Simulation summary

[HISS] O-vacancy defect in a-In-Ga-Zn-O of metal composition In:Ga:Zn = 3:1:2 (atomic) (remark: a learned potential made the glass; not checked against measurements; some of its traps are shallow in r2SCAN, and may ionise in a larger cell): sample-to-sample standard deviation of the ε(+2/0) charge transition level, each charge state at its most stable site = 0.19 eV
[r2SCAN+rVV10] Mo-substitutional Ni in freestanding ML 2H-MoTe2 (remark: such values missed their lab check): (0/−) thermodynamic transition level above the valence band edge = 0.77 eV, (0/−) thermodynamic transition level below the conduction band edge = 0.41 eV, ε(0/-1) vs. vacuum = -4.31 eV, (−/2−) thermodynamic transition level above the valence band edge = 1.48 eV, (−/2−) thermodynamic transition level below the conduction band edge = -0.31 eV, ε(-1/-2) vs. vacuum = -3.59 eV
[ωB97M-V//ωB97X-D3(BJ)] gas-phase dissociation Mo(NtBu)F⁻ → MoF + NtBu⁻ (remark: not checked against measurements): fragmentation energy at 0 K = 5.61 eV
[ωB97M-V//ωB97X-D3(BJ)] gas-phase dissociation Nb(vinyl)Cl4 → Nb(vinyl)Cl3 + Cl (remark: not checked against measurements): BDE at 0 K = 2.99 eV
[RPBE//rev-vdW-DF2] reaction H2O* + I* → HI* + OH* on the Co/Si-terminated CoSi(100) surface: activation barrier from reactants adsorbed at infinite separation = 0.77 eV
[rev-vdW-DF2//r2SCAN+rVV10] amorphous TiO2 with 4.1 OH per 100 Å² of surface, reaction O-H* + Ru(acac)3 → O-Ru(acac)2* + Hacac (Ru(acac)3 = tris(acetylacetonato)ruthenium), lateral cell area: 1.46 nm² (remark: not checked against measurements; one patch of a glass that a learned potential made): reaction energy before product desorption, relative to the separated reactants = -0.97 eV, overall energy change of reaction from isolated reactants to isolated products = 0.58 eV, overall energy change from isolated reactants to isolated products (with annealing of the surface) = -0.34 eV, E_des of the gaseous product = 1.54 eV
[r²SCAN] cubic PtAl2 (platinum dialuminide) in Fm-3m, F bound to the Pt vacancy, F adjacent to 2 Al, relative to the defect-free crystal and gas-phase F2, pure Pt as reservoir for the removed Pt (remark: not checked against measurements): solution energy without ZPE correction = -0.33 eV, zero-point-corrected energy of solution ΔE_sol = -0.32 eV
[harmonic transition-state theory on r2SCAN+rVV10//rev-vdW-DF2] SiH2N(CH3)2(ads) → N(CH3)2(ads) + SiH2(ads) on NbSi2(10-12) with Si termination (remark: the same calculation in rev-vdW-DF2 missed its lab check on barriers; the barrier may be too low, as DFT didn't follow the whole path): 200 °C forward rate constant, log10(k/s⁻¹) = 8.4, 300 °C forward rate constant, log10(k/s⁻¹) = 9.3, 400 °C forward rate constant, log10(k/s⁻¹) = 9.8, log10 of the reverse rate coefficient in s⁻¹ per surface site at 300 °C, for unit coverages of the reacting species = 7.4
[RPBE ΔSCF on r2SCAN+rVV10 geometries] Ir(111)-(2×2) with 0.25 ML of O in fcc sites, Ti atom (bonded to 4 Cl, and to O of the surface) of intact adsorbed TiCl4, adsorbed at an areal density of 0.98/nm² (remark: not checked against measurements; less sure for a transition metal in a compound): Ti 2p3/2 binding energy shift relative to Ti bonded to 4 Cl in gas-phase TiCl4, with the work function of the adsorbate-free surface added = -3.50 eV
[RPBE//rev-vdW-DF2] CCHCHCHCHCC* → CCHCHCCHCC* + H* on Ru(10-15): transition-state energy relative to the adsorbed reactant = 0.95 eV
[HSE06 + transition-state theory with a kT/h prefactor] near-interface V_O, monoclinic HfO2(001) on amorphous SiO2, 0.7 Å into the monoclinic HfO2 from interface 1, total charge +1, reaction: H in the O vacancy → the vacancy + H on a nearby anion (remark: one path at one site in one model; not checked against measurements): log₁₀ of the forward reaction rate (s⁻¹) including zero-point energy at 125 °C = -31.6, log₁₀ of the forward reaction rate (s⁻¹) including zero-point energy at 400 °C = -13.2
[r2SCAN+rVV10] isolated C adatom on Mo(110) (remark: not checked against measurements): atomic adsorption energy with respect to the isolated atom (negative means binding) = -7.905 eV
[optB86b-vdW] parallel SnS2-on-ZrS2 heterobilayer sliding from the AbC AbC to the AbC BcA configuration, stacking written from the bottom layer up, anion sites capitalized, lattice mismatch fully accommodated by strain (remark: not checked against measurements; sensitive to the choice of valence shells): interlayer binding energy (in AbC AbC stacking) = 21.16 meV/Å², sliding barrier (out of AbC AbC stacking) = 24.75 meV per unit cell, sliding barrier per area (out of AbC AbC stacking) = 2.131 meV/Å², sliding barrier (out of AbC BcA stacking) = 6.49 meV per unit cell, peak interlayer shear stress (out of AbC AbC stacking) = 428 MPa
[r2SCAN+rVV10] orthorhombic (Pca2_1) Hf0.5Zr0.5O2(001) ferroelectric capacitor with W(110) electrodes at zero bias, 8 cation layers thick, ordered alloy, bcc W strained to match the film, abrupt interfaces, single domain, polarization referenced to cubic fluorite (remark: not checked against measurements): lower principal epitaxial strain of the electrode on the film (tensile positive) = 0.3 %, maximum principal strain of the electrode matched to the film (tensile positive) = 2.1 %
[r²SCAN] rutile GeO2 in P42/mnm, F migration by the interstitial mechanism, path: the lowest for long-range travel along one line, charge +1 (remark: a rival form or path lies close; not checked against measurements): lowest eigenvalue of the saddle-point elastic dipole tensor relative to the orientation-averaged ground state (positive for lattice expansion) = -14.7 eV, ΔP2 (ΔP1 ≤ ΔP2 ≤ ΔP3), principal values of the saddle-point elastic dipole minus the orientation-averaged ground-state dipole, positive = expansive = -3.0 eV, largest principal value of the saddle-point elastic dipole tensor relative to the orientationally averaged ground-state dipole tensor (positive for lattice expansion) = 9.8 eV
[scalar-relativistic CCSD(T)] neutral C atom interacting with a neutral Sb atom in vacuum, lowest-energy electronic solution found, classical scattering integral over the repulsive part of the pair potential, energy as ECM (remark: not checked against measurements): momentum transfer cross-section σmt at a collision energy of 100 eV = 2.87 Å², momentum transfer cross-section σmt at a collision energy of 300 eV = 1.62 Å², momentum transfer cross-section σmt at a collision energy of 1000 eV = 0.776 Å², momentum transfer cross-section σmt at a collision energy of 3000 eV = 0.336 Å²